DFT results

crystal  system  method  remark  result
hydroxylated wurtzite ZnO(0001), with 5.6 bridging OH per nm²  MoO2Cl2 adsorbed on a full inhibitor layer of (dimethylamino)trimethylsilane (bound by SiMe3(NMe2) + H* → SiC3H9* + C2H7N; 2.8 per nm²), less one molecule per cell,, 1.44 nm² cell  transition-state theory on r2SCAN+rVV10  not checked against measurements; the polar slab has an unscreened field; with estimated vibrations  Arrhenius activation energy of molecular desorption (400 °C) 2.30 eV; log10 of the prefactor of molecular desorption in s⁻¹ (400 °C) 18.6; log10 of the rate constant of molecular desorption in s⁻¹ (250 °C) -3.6; log10 of the rate constant of molecular desorption in s⁻¹ (400 °C) 1.4; log10 of the rate constant of molecular desorption in s⁻¹ (550 °C) 4.5
TiN(100) (clean surface)  diethylzinc adsorbed on a full inhibitor layer of aniline (bound by aniline → C6H6N* + ½ H2; 4.5 per nm²), less one molecule per cell,, surface cell area 1.78 nm²  transition-state theory on rev-vdW-DF2//r2SCAN+rVV10  not checked against measurements; its electronic state is in doubt; with estimated vibrations  Arrhenius activation energy of molecular desorption (250 °C) 0.60 eV; log10 of the rate constant of molecular desorption in s⁻¹ (150 °C) 9.8; log10 of the rate constant of molecular desorption in s⁻¹ (250 °C) 11.2; log10 of the rate constant of molecular desorption in s⁻¹ (350 °C) 12.1
clean β-Mo2N-type tetragonal W2N(001)  bis(ethylcyclopentadienyl)ruthenium adsorbed on a full inhibitor layer of (dimethylamino)trimethylsilane (bound by SiMe3(NMe2) → SiC5H14N* + ½ H2; 2.0 per nm²), surface cell area 1.46 nm²  transition-state theory on rev-vdW-DF2//r2SCAN+rVV10  not checked against measurements; its electronic state is in doubt; the slab has a lower form; with estimated vibrations  Arrhenius activation energy of molecular desorption (250 °C) 0.80 eV; log10 of the rate constant of molecular desorption in s⁻¹ (150 °C) 8.7; log10 of the rate constant of molecular desorption in s⁻¹ (250 °C) 10.5; log10 of the rate constant of molecular desorption in s⁻¹ (350 °C) 11.8
a-HfO2 with a surface OH coverage of 6.7 per nm²  tetrakis(ethylmethylamido)hafnium adsorbed on a full inhibitor layer of ethanol (bound by EtOH + OH* → C2H5O* + H2O; 5.9 per nm²), less one molecule per cell,, surface cell area 1.19 nm²  transition-state theory on r2SCAN+rVV10  not checked against measurements; crowded by its periodic images; one patch of a glass that a learned potential made; with estimated vibrations  Arrhenius activation energy of molecular desorption (250 °C) 0.87 eV; log10 of the prefactor of molecular desorption in s⁻¹ (250 °C) 20.4; log10 of the rate constant of molecular desorption in s⁻¹ (150 °C) 10.1; log10 of the rate constant of molecular desorption in s⁻¹ (250 °C) 12.1
bare cubic TaN(100), distorted  tricarbonyl(cycloheptatriene)molybdenum adsorbed, 1.54 nm² cell  transition-state theory on r2SCAN+rVV10  not checked against measurements; a structure isn't fully relaxed; its electronic state is in doubt; the adsorbed molecule has a nearly broken bond; the ideal slab's distortion is peculiar to this cell  Arrhenius activation energy of molecular desorption (250 °C) 3.84 eV; log10 of the prefactor of molecular desorption in s⁻¹ (250 °C) 21.0; log10 of the rate constant of molecular desorption in s⁻¹ (150 °C) -24.7; log10 of the rate constant of molecular desorption in s⁻¹ (250 °C) -16.0; log10 of the rate constant of molecular desorption in s⁻¹ (350 °C) -10.0; log10 of the rate constant of molecular desorption in s⁻¹ (450 °C) -5.8
Ir (111), bare  bis(ethylcyclopentadienyl)ruthenium adsorbed on a full inhibitor layer of aniline (bound by aniline → aniline*; 1.3 per nm²), surface cell area 1.59 nm²  transition-state theory on optB88-vdW//r2SCAN+rVV10  not checked against measurements; with estimated vibrations  Arrhenius activation energy of molecular desorption (250 °C) 1.27 eV; log10 of the rate constant of molecular desorption in s⁻¹ (150 °C) 3.1; log10 of the rate constant of molecular desorption in s⁻¹ (250 °C) 6.0; log10 of the rate constant of molecular desorption in s⁻¹ (350 °C) 7.9
a-SiO2 with a surface OH coverage of 4.1 per nm²  H2O adsorbed on a full inhibitor layer of trimethoxy(phenyl)silane (bound by SiPh(OMe)3 + H* → SiC8H11O2* + CH4O; 2.1 per nm²), surface cell area 1.45 nm²  transition-state theory on rev-vdW-DF2//r2SCAN+rVV10  r2SCAN+rVV10 missed its lab check on layers' densities and losses; one patch of a glass that a learned potential made; the slab has a lower form  Arrhenius activation energy of molecular desorption (250 °C) 0.57 eV; log10 of the rate constant of molecular desorption in s⁻¹ (150 °C) 9.7; log10 of the rate constant of molecular desorption in s⁻¹ (250 °C) 11.0; log10 of the rate constant of molecular desorption in s⁻¹ (350 °C) 11.9; log10 of the rate constant of molecular desorption in s⁻¹ (450 °C) 12.5
Rh (111), bare  MoOCl4 adsorbed, surface cell area 0.99 nm²  transition-state theory on r2SCAN+rVV10  a lower, reacted state exists; r2SCAN+rVV10's magnetism here may be an artefact  Arrhenius activation energy of molecular desorption (250 °C) 3.97 eV; log10 of the prefactor of molecular desorption in s⁻¹ (250 °C) 17.1; log10 of the rate constant of molecular desorption in s⁻¹ (150 °C) -30.2; log10 of the rate constant of molecular desorption in s⁻¹ (250 °C) -21.1; log10 of the rate constant of molecular desorption in s⁻¹ (350 °C) -15.0; log10 of the rate constant of molecular desorption in s⁻¹ (450 °C) -10.6
bare Ru(10-10)  bis(ethylcyclopentadienyl)ruthenium adsorbed on a full inhibitor layer of aniline (bound by aniline → C6H6N* + ½ H2; 3.3 per nm²), 0.92 nm² cell  transition-state theory on r2SCAN+rVV10  not checked against measurements; crowded by its periodic images; r2SCAN+rVV10's magnetism here may be an artefact; with estimated vibrations  Arrhenius activation energy of molecular desorption (250 °C) 0.93 eV; log10 of the prefactor of molecular desorption in s⁻¹ (250 °C) 18.2; log10 of the rate constant of molecular desorption in s⁻¹ (150 °C) 7.1; log10 of the rate constant of molecular desorption in s⁻¹ (250 °C) 9.3; log10 of the rate constant of molecular desorption in s⁻¹ (350 °C) 10.7
bare Mo(110)  MoF6 adsorbed on a full inhibitor layer of butylphosphonic acid (bound by BuPO3H2 → PC4H10O3* + ½ H2; 5.9 per nm²), less one molecule per cell,, 1.54 nm² cell  transition-state theory on r2SCAN+rVV10  not checked against measurements; each molecule is taken to wait as the bound ion; the adsorbed precursor is ionized, so this holds only at about one per cell; the reference layer relaxed to a lower form; with estimated vibrations  Arrhenius activation energy of molecular desorption (400 °C) 2.00 eV; log10 of the prefactor of molecular desorption in s⁻¹ (400 °C) 15.3; log10 of the rate constant of molecular desorption in s⁻¹ (250 °C) -4.0; log10 of the rate constant of molecular desorption in s⁻¹ (400 °C) 0.3; log10 of the rate constant of molecular desorption in s⁻¹ (550 °C) 3.1
bare TiC(100)  tricarbonyl(trimethylenemethane)ruthenium adsorbed, 1.21 nm² cell  transition-state theory on r2SCAN+rVV10  not checked against measurements; a lower, reacted state exists  Arrhenius activation energy of molecular desorption (250 °C) 1.68 eV; log10 of the prefactor of molecular desorption in s⁻¹ (250 °C) 20.2; log10 of the rate constant of molecular desorption in s⁻¹ (150 °C) 0.2; log10 of the rate constant of molecular desorption in s⁻¹ (250 °C) 4.1; log10 of the rate constant of molecular desorption in s⁻¹ (350 °C) 6.6; log10 of the rate constant of molecular desorption in s⁻¹ (450 °C) 8.5
W (110), bare  MoCl5 adsorbed on a full inhibitor layer of phenylphosphonic acid (bound by PhPO3H2 → PC6H6O3* + ½ H2; 2.0 per nm²), less one molecule per cell,, surface cell area 1.48 nm²  transition-state theory on optB88-vdW//r2SCAN+rVV10  not checked against measurements; with estimated vibrations  Arrhenius activation energy of molecular desorption (400 °C) 5.97 eV; log10 of the rate constant of molecular desorption in s⁻¹ (250 °C) -38.9; log10 of the rate constant of molecular desorption in s⁻¹ (400 °C) -26.1; log10 of the rate constant of molecular desorption in s⁻¹ (550 °C) -17.9
β-Si3N4(0001) surface terminated with 6.0 OH nm⁻² and 6.0 NH nm⁻²  bis(ethylbenzene)molybdenum adsorbed, surface cell area 1.50 nm²  transition-state theory on optB88-vdW//r2SCAN+rVV10  not checked against measurements; the slab has a lower form  Arrhenius activation energy of molecular desorption (250 °C) 0.98 eV; log10 of the rate constant of molecular desorption in s⁻¹ (150 °C) 6.5; log10 of the rate constant of molecular desorption in s⁻¹ (250 °C) 8.8; log10 of the rate constant of molecular desorption in s⁻¹ (350 °C) 10.3; log10 of the rate constant of molecular desorption in s⁻¹ (450 °C) 11.3
a-Al2O3 with a surface OH coverage of 7.2 per nm²  Mo(CO)6 adsorbed on a full inhibitor layer of trimethoxy(phenyl)silane (bound by SiPh(OMe)3 + H* → SiC8H11O2* + CH4O; 1.8 per nm²), surface cell area 1.11 nm²  transition-state theory on optB88-vdW//r2SCAN+rVV10  not checked against measurements; one patch of a glass that a learned potential made; the slab has a lower form; with estimated vibrations  Arrhenius activation energy of molecular desorption (250 °C) 0.66 eV; log10 of the rate constant of molecular desorption in s⁻¹ (150 °C) 8.6; log10 of the rate constant of molecular desorption in s⁻¹ (250 °C) 10.1; log10 of the rate constant of molecular desorption in s⁻¹ (350 °C) 11.1
amorphous MoO3 with 4.1 OH per nm² (a model of molybdenum's native oxide)  H2O adsorbed on a full inhibitor layer of acetic acid (bound by AcOH + OH* → C2H3O2* + H2O; 4.1 per nm²), 1.46 nm² cell  transition-state theory on HSE06-D3(BJ)//r2SCAN+rVV10  r2SCAN+rVV10 missed its lab check on layers' densities and losses; one patch of a glass that a learned potential made  Arrhenius activation energy of molecular desorption (250 °C) 0.27 eV; log10 of the rate constant of molecular desorption in s⁻¹ (150 °C) 11.8; log10 of the rate constant of molecular desorption in s⁻¹ (250 °C) 12.4; log10 of the rate constant of molecular desorption in s⁻¹ (350 °C) 12.8; log10 of the rate constant of molecular desorption in s⁻¹ (450 °C) 13.1
a-Ta2O5:OH (4.7 per nm²) with Ru(chd)(CO)2* from the Ru(chd)(CO)3 → Ru(chd)(CO)2* + CO step  H2 adsorbed, surface cell area 1.27 nm²  transition-state theory on ωB97M-V//r2SCAN+rVV10  not checked against measurements; one patch of a glass that a learned potential made; the precursor's own reaction is doubtful; the slab has a lower form  Arrhenius activation energy of molecular desorption (250 °C) 0.02 eV; log10 of the rate constant of molecular desorption in s⁻¹ (150 °C) 12.5; log10 of the rate constant of molecular desorption in s⁻¹ (250 °C) 12.5; log10 of the rate constant of molecular desorption in s⁻¹ (350 °C) 12.5; log10 of the rate constant of molecular desorption in s⁻¹ (450 °C) 12.5
hydroxylated hexagonal La2O3(0001), with 10.0 OH per nm²  bis(ethylcyclopentadienyl)ruthenium adsorbed on a full inhibitor layer of butanethiol (bound by BuSH + OH* → C4H9S* + H2O; 5.8 per nm²), less one molecule per cell,, 1.20 nm² cell  transition-state theory on r2SCAN+rVV10  not checked against measurements; the slab has a lower form; the surface has many forms, and lower ones may exist; with estimated vibrations  Arrhenius activation energy of molecular desorption (250 °C) 0.69 eV; log10 of the prefactor of molecular desorption in s⁻¹ (250 °C) 18.2; log10 of the rate constant of molecular desorption in s⁻¹ (150 °C) 10.0; log10 of the rate constant of molecular desorption in s⁻¹ (250 °C) 11.6; log10 of the rate constant of molecular desorption in s⁻¹ (350 °C) 12.7
Cu (111), bare  bis(acetylacetonato)dicarbonylruthenium adsorbed, surface cell area 1.48 nm²  transition-state theory on optB88-vdW//r2SCAN+rVV10  not checked against measurements; the adsorbed molecule has a nearly broken bond  Arrhenius activation energy of molecular desorption (250 °C) 1.35 eV; log10 of the rate constant of molecular desorption in s⁻¹ (150 °C) 2.4; log10 of the rate constant of molecular desorption in s⁻¹ (250 °C) 5.5; log10 of the rate constant of molecular desorption in s⁻¹ (350 °C) 7.6; log10 of the rate constant of molecular desorption in s⁻¹ (450 °C) 9.0
disordered RuO2 layer on Ru(0001), with 3.8 OH per nm² (a model of ruthenium's native oxide)  bis(ethylcyclopentadienyl)ruthenium adsorbed on a full inhibitor layer of acetylacetone (enol) (bound by Hacac + OH* → C5H7O2* + H2O; 2.5 per nm²), less one molecule per cell,, surface cell area 1.57 nm²  transition-state theory on r2SCAN+rVV10  not checked against measurements; one patch of a glass that a learned potential made; with estimated vibrations  Arrhenius activation energy of molecular desorption (250 °C) 1.18 eV; log10 of the prefactor of molecular desorption in s⁻¹ (250 °C) 18.2; log10 of the rate constant of molecular desorption in s⁻¹ (150 °C) 4.2; log10 of the rate constant of molecular desorption in s⁻¹ (250 °C) 6.9; log10 of the rate constant of molecular desorption in s⁻¹ (350 °C) 8.7
Si(100) (2×1) reconstructed surface with every dimer atom capped by one Cl  bis(cyclopentadienyl)ruthenium adsorbed, surface cell area 1.18 nm²  transition-state theory on rev-vdW-DF2//r2SCAN+rVV10  not checked against measurements  Arrhenius activation energy of molecular desorption (250 °C) 0.38 eV; log10 of the rate constant of molecular desorption in s⁻¹ (150 °C) 11.9; log10 of the rate constant of molecular desorption in s⁻¹ (250 °C) 12.8
MoOF4-reacted amorphous WO3 (4.1 OH/nm², tungsten native-oxide model), i.e. after O-H* + MoOF4 → O-MoOF3* + HF  H2 adsorbed, surface cell area 1.46 nm²  transition-state theory on rev-vdW-DF2//r2SCAN+rVV10  not checked against measurements; one patch of a glass that a learned potential made; the precursor's own reaction is doubtful  Arrhenius activation energy of molecular desorption (250 °C) 0.08 eV; log10 of the rate constant of molecular desorption in s⁻¹ (150 °C) 11.5; log10 of the rate constant of molecular desorption in s⁻¹ (250 °C) 11.7; log10 of the rate constant of molecular desorption in s⁻¹ (350 °C) 11.8; log10 of the rate constant of molecular desorption in s⁻¹ (450 °C) 11.8
a-InGaZnO4 with a surface OH coverage of 6.9 per nm²  MoOCl4 adsorbed, surface cell area 1.16 nm²  transition-state theory on HSE06-D3(BJ)//r2SCAN+rVV10  not checked against measurements; includes a rearrangement of the surface; one patch of a glass that a learned potential made; the adsorbed molecule has a nearly broken bond; the slab has a lower form  Arrhenius activation energy of molecular desorption (250 °C) 2.66 eV; log10 of the rate constant of molecular desorption in s⁻¹ (150 °C) -14.0; log10 of the rate constant of molecular desorption in s⁻¹ (250 °C) -8.0; log10 of the rate constant of molecular desorption in s⁻¹ (350 °C) -3.8; log10 of the rate constant of molecular desorption in s⁻¹ (450 °C) -0.9
hydroxylated monoclinic ZrO2(-111), with 4.5 bridging OH per nm²  tetrakis(dimethylamido)zirconium adsorbed on a full inhibitor layer of aniline (bound by aniline + OH* → C6H6N* + H2O; 2.3 per nm²), less one molecule per cell,, 1.33 nm² cell  transition-state theory on r2SCAN+rVV10  not checked against measurements; with estimated vibrations  Arrhenius activation energy of molecular desorption (250 °C) 2.05 eV; log10 of the prefactor of molecular desorption in s⁻¹ (250 °C) 25.2; log10 of the rate constant of molecular desorption in s⁻¹ (150 °C) 0.8; log10 of the rate constant of molecular desorption in s⁻¹ (250 °C) 5.5; log10 of the rate constant of molecular desorption in s⁻¹ (350 °C) 8.6
bare Pt(111)  MoCl5 adsorbed on a full inhibitor layer of butylphosphonic acid (bound by BuPO3H2 → PC4H10O3* + ½ H2; 4.8 per nm²), 1.67 nm² cell  transition-state theory on r2SCAN+rVV10  not checked against measurements; with estimated vibrations  Arrhenius activation energy of molecular desorption (400 °C) 0.96 eV; log10 of the prefactor of molecular desorption in s⁻¹ (400 °C) 18.2; log10 of the rate constant of molecular desorption in s⁻¹ (250 °C) 8.9; log10 of the rate constant of molecular desorption in s⁻¹ (400 °C) 11.0; log10 of the rate constant of molecular desorption in s⁻¹ (550 °C) 12.3